RuI₂ adsorbed on the Ru (0001) facet by rev-vdW-DF2 -> adsorbate net charge from Bader charge analysis -0.26 e, change in work function due to adsorption of one adsorbate per 1.02 nm² -0.73 eV, harmonic ν_max of the adsorbate 178 cm-1